Computed values

MACE-MPA-0 (machine-learned potential) gives Au3AgZn2 [P4/mmm] a volume of 17 Å³ per atom.